First-principles data

Zn2SnO4 (P4122) with Hf on 6.25% of the Sn sites (7.7×10²⁰ cm⁻³), periodic array of neutral dopants, at the undoped r2SCAN lattice, no spin-orbit coupling
functional: r2SCAN
remark: not checked against measurements
cell volume times rms matrix element of the dopant potential between conduction states separated by 0.63 Å⁻¹ and lying 1.11 eV from the band edge: 50 eV Å³

nickel (No. 225), free-standing [110] NW (diameter 0.46 nm), 4 atoms per unit cell
functional: RPBE on rescaled PBEsol geometries
remark: not checked against measurements
energy ΔE above the bulk crystalline phase (T = 0 K): 1.160 eV per atom
excess energy per unit nominal surface area at 0 K: 1.98 J m⁻²

carbon substituting for oxygen near the interface of amorphous SiO2 on amorphous InGaZnO4, model 2, distance from interface 1 into the amorphous InGaZnO4: 1.9 Å
functional: HSE06
remark: one site in one model; shallow levels aren't counted; includes a wider rearrangement of the stack
only stable charge state within the gap of amorphous InGaZnO4: 6 e

amorphous Al2O3 capacitor with TaN(001) electrodes and 4.8 excess O atoms per nm², N atom (bonded to 6 Ta at 2.18 to 2.29 Å; 3.2 Å from the defect's centre; 4.4 Å into the electrode from the electrode's outer plane) at an N vacancy (4.4 Å into the electrode from the electrode's outer plane) in a stack
functional: LAK ΔSCF on r²SCAN geometries
remark: atoms' shifts narrowly missed their lab check; one small model of the interface; the stack has a lower, rebuilt form
N 1s core-level shift relative to the same atom in the defect-free structure: -0.41 eV

zinc telluride, Sn(Te), [defect] = 1×10²⁰ cm⁻³, q = -2, ignoring scattering from mobile carriers
functional: r²SCAN + T-matrix and Boltzmann transport
remark: this method missed its lab check on dopants that give free carriers; the defect's scattering is probably a little low; the change in the bonds probably reaches beyond the atoms calculated
mean phonon-defect scattering rate at 0.5 THz (force-constant perturbation only): 0.073 ns⁻¹
mean phonon-defect scattering rate at 1 THz (force-constant perturbation only): 2.9 ns⁻¹
mean phonon-defect scattering rate at 1.5 THz (force-constant perturbation only): 75 ns⁻¹
mean phonon-defect scattering rate at 2 THz (force-constant perturbation only): 51 ns⁻¹

N dangling bond (backed by two Si) with added CH3 near the interface of Si4O5N2 on Si(001), distance from interface 2 into the amorphous Si4O5N2: 4.5 Å
functional: HISS
remark: one site in one model; the site was built around H, so may be tight; a lower structure may be missing; not checked against measurements
passivation reaction energy (negative if exothermic) exchanging atoms with graphite and H2 molecules (Fermi level at mid-gap of Si): -1.90 eV
CH4 passivation energy E_pass with 1/2 H2 evolved (E_F = E_v + E_g/2 of Si, exothermic if negative): -0.44 eV

monoclinic HfO2(001) slab contacted on both sides by TiN(111), Ti atom (bonded to 1 H at 1.95 Å, 3 N at 2.03 to 2.10 Å and 1 O at 2.21 Å; bonded to the added H; in the electrode's outer plane) at interstitial H (0.9 Å outside the electrode's outer plane) in a stack
functional: PBEsol ΔSCF on r²SCAN geometries
remark: atoms' shifts narrowly missed their lab check; one small model of the interface
Ti 2p core-level shift relative to the same atom in the defect-free structure: 0.05 eV
Ti 2p binding-energy shift excluding final-state screening, vs. the same atom with no defect: 0.05 eV
final-state term of ΔE_B(Ti 2p) relative to the same atom in the defect-free model: 0.00 eV

amorphous Co35Ta65, melt-quenched, begun with parallel moments
functional: PBEsol
remark: a learned potential made the glass
average size of the atomic magnetic moments: 0.00 μB
largest local magnetic moment magnitude: 0.03 μB

gaseous Co(NH2)(iPr-amd), name: amido(N,N'-diisopropylacetamidinato)cobalt
functional: ωB97M-V//ωB97X-D3(BJ)
remark: not checked against measurements
vertical EA: 0.12 eV
AEA: 0.45 eV
vertical photodetachment energy of the anion: 0.99 eV

the reaction Si2H6* → SiH3SiH2* + H* on Si-terminated TaSi2(10-12) precovered with 7.9 CH3O per nm², 1.53 nm² cell
functional: harmonic transition-state theory on RPBE//rev-vdW-DF2
remark: the layer has a lower arrangement that the search missed; the surface itself rearranges; counts from the reactant's rearranged layer; the top may be too high, as its layer is in a higher form than the reactant's; the search may have missed a lower arrangement of the layer; may include a further rebuilding of the surface; the barrier may be far too high, as the top wasn't joined to the reactant; any barrier to entering the layer is left out; no saddle, as the path falls straight to the products
decadic logarithm of the reactive sticking coefficient at 300 °C in the absence of blocking by the layer: -16.5

amorphous In-Ga oxide (In:Ga = 2:1), O atom (bonded to 2 In and 2 Ga; 3.36 Å from the defect) at an O vacancy holding two H (charge +2; as one H on metal and a hydroxyl; the missing O was bonded to 2 In and 2 Ga; nearest metals Ga at 1.9 Å, In at 2.2 Å, In at 2.3 Å, Ga at 3.3 Å and Ga at 3.5 Å)
functional: r2SCAN
remark: such values missed their lab check; a learned potential made the glass
C_Q(¹⁷O): -3.50 MHz
asymmetry parameter of the nuclear quadrupole interaction: 0.20

ligand redistribution InF3(g) + SiCl(CH3)3(g) → InClF2(g) + SiF(CH3)3(g)
functional: transition-state theory with Eckart tunneling on ωB97M-V//ωB97X-D3(BJ)
remark: not checked against measurements; overstated, as the saddle lies below the reactants
log₁₀[k_∞(100 °C)/(cm³ molec⁻¹ s⁻¹)]: -9.6
log₁₀[k_∞(200 °C)/(cm³ molec⁻¹ s⁻¹)]: -10.1
log₁₀[k_∞(300 °C)/(cm³ molec⁻¹ s⁻¹)]: -10.8
log₁₀[k_∞(400 °C)/(cm³ molec⁻¹ s⁻¹)]: -11.3